Simulation summary

| Crystal | Symmetry | Case | Functional | Remark | Result |
|---|---|---|---|---|---|
| Sr₂PbTeSe₂ | I4/mmm, #139 | - | r2SCAN+rVV10 | - | mean atomic volume 32.0 Å³ per atom |
| palladium titanium oxide Pd₂TiO₆ | P2/m, #10 | (201̄) slab | DFT (r2SCAN) | - | surface energy σ 1.18 J m-2 |
| copper selenide Cu₅Se₃ | P3̄m1, #164 | - | r2SCAN+rVV10 | - | net spin moment 0.00 μB per atom |
| LiFe4GaO8 | F-43m | - | r2SCAN+U | - | D_calc 4.83 g/cm^3; energy relative to the most stable decomposition products 62 meV atom⁻¹ |
| strontium molybdenum selenide SrMo₆Se₆ | P6̄, #174 | - | r2SCAN+rVV10 | - | D_calc 6.49 g/cm^3; energy relative to the most stable decomposition products 7 meV atom⁻¹; atomisation energy per atom 4.97 eV per atom |
| HfTaCrMn₂SiH₃ | Cm, #8 | - | DFT (r2SCAN) | - | net spin moment 0.00 μB per atom |
| titanium technetium oxide TiTcO₄ | P4̄2₁m, #113 | - | DFT (r2SCAN) | - | net spin moment 0.00 μB per atom |
| Zr3O2N2I2 | P-3m1 | - | r2SCAN+rVV10 | - | computed E_gap 1.46 eV |
| HfZr2O6 | I41/amd | - | DFT (r2SCAN) | - | net spin moment 0.00 μB per atom |
| cubic perovskite BiGaO₃ | - | - | DFT (r2SCAN) | - | mean atomic volume 11.4 Å³ per atom |
| Cu2SnPS4F | Cmc21 | - | r2SCAN+rVV10 | - | E_form -0.69 eV per atom |
| KSrGeNbO₆ | F4̄3m, #216 | - | DFT (r2SCAN) | - | D_calc 5.47 g/cm^3; energy relative to the most stable decomposition products 40 meV atom⁻¹; atomisation energy per atom 5.61 eV per atom |
| MnAlSi | Fdd2 | - | DFT (r2SCAN) | - | D_calc 4.93 g/cm^3; energy relative to the most stable decomposition products 61 meV atom⁻¹; atomisation energy per atom 4.09 eV per atom |
| zirconium germanide Zr₂Ge₃ | Fdd2, #43 | - | DFT (r2SCAN) | - | E_form -0.61 eV per atom |
| scandium vanadium cobalt boride ScVCoB₆ | P2/m, #10 | - | DFT (r2SCAN) | - | mean atomic volume 8.4 Å³ per atom |
| Mo2Re2H3 | Pbam | - | DFT (r2SCAN) | - | D_calc 14.32 g/cm^3; atomisation energy per atom 4.70 eV per atom; total density of states (TDOS) at E_F 0.323 per eV per atom |
| cerium europium erbium nitride Ce₃EuErN₅ | P2₁/m, #11 | - | DFT (r2SCAN) | 4f moments left out; the magnetic order is undecided | net spin moment 0.00 μB per atom |
| Mn2Fe5 | P-1 | (1-10) surface | DFT (r2SCAN) | - | surface energy σ 2.29 J m-2 |
| strontium gold aluminum arsenide SrAu₅Al₂As | Pmma, #51 | - | DFT (r2SCAN) | - | E_form -0.53 eV per atom |
| tin germanide SnGe | R3̄m, #166 | - | DFT (r2SCAN) | - | D_calc 5.51 g/cm^3; atomisation energy per atom 3.54 eV per atom; total density of states (TDOS) at E_F 0.007 per eV per atom |
| BaIn2Ge6As2 | P63/mmc | (0001) surface | DFT (r2SCAN) | - | surface energy σ 0.85 J m-2 |
| LiAsF₆ | R3̄, #148 | - | DFT (r2SCAN) | - | bulk modulus B_0 22 GPa |
| bismuth tantalum oxide Bi₂TaO₅ | Immm, #71 | - | r2SCAN+rVV10 | - | net spin moment 0.10 μB per atom |
| VCoB4 | R3m | - | DFT (r2SCAN) | - | bulk modulus B_0 278 GPa |